With G0W0@r²SCAN (with r²SCAN's spin-orbit coupling added), we obtain for BeWN₂ (No. 160) a smallest direct bandgap in single-shot GW (G₀W₀) with spin–orbit effects of 1.82 eV and a theoretical difference between the direct and fundamental band gaps (G0W0+SOC) of 0.21 eV. Calculations on Nb₉Bi (No. 129) with r²SCAN yield a calculated density of 8.93 g/cc, a decomposition energy ΔEd (compound minus competing phases) of 22 meV per atom, an energy of cohesion of 6.02 eV/atom and a Fermi-level density of states of 1.27 per eV per atom. Calculations on Hf₄InSnC₂ (No. 187) with phonons alone in r²SCAN, at 300 K yield a r2SCAN electron mean free path at 300 K of 10.1 nm. Calculations on ordered MgHf₀.₅Zr₁.₅N₃ (No. 156) with r²SCAN yield a total magnetic moment per atom of 0.00 μB/atom. Calculations on CuVO₂ (No. 12) with r²SCAN+U yield a calculated density of 5.38 g/cc and a decomposition energy ΔEd (compound minus competing phases) of 49 meV per atom. Calculations on Be₁₅CrO₁₆ (No. 115) with PBEsol+U, on the structure from r²SCAN+U, of the electrons alone, at long wavelengths yield an optical index n of 1.870 and a birefringence Δn of 0.078. With r²SCAN, we obtain for Ni3P (P-3c1) an enthalpy of formation of -0.43 eV/atom. Measurements on Ni3P (I-4) find a formation enthalpy of -50.2 kcal/mol (298 K). With r²SCAN+rVV10, we obtain for Rb₂CuNbTe₄ (No. 70) an enthalpy of formation of -0.77 eV/atom. With r²SCAN, we obtain for iron diboride (FeB₂) (No. 191) a G-modulus of 124.4 GPa and a Young's modulus E of 312 GPa. With r²SCAN, we obtain for rock-salt lutetium monotelluride a minimum plasma energy over polarizations of 6.14 eV, a plasma frequency anisotropy ωp,mid/ωp,max along the principal axes of 1, a planar-surface αs of 40 %, a daylight transmittance at a film thickness of 10 nm of 64 %, a localized surface plasmon resonance quality factor −ε1/ε2 at 633 nm of 0.75 and a reflectivity R(λ = 633 nm) of 53 %. Calculations on ordered Mg₀.₅Zn₀.₅O (No. 33) with r²SCAN yield a volume per atom of 11.8 Å^3/atom. With the Boltzmann equation for a metal (r²SCAN, scaled by Ziman's formula, with PBEsol's spin-orbit correction), we obtain for Mg2HfN2 (R-3m) (spin-orbit: if heavy) an electrical resistivity due to phonon scattering at 77 K in the Ziman approximation, using r2SCAN with any correction for spin-orbit interaction of 0.91 uOhm cm.